{"compound": "GeSc2Te4", "system": "In substituting for Ge in a sheet, 1 in 4", "method": "LDA", "work function [eV]": 5.6}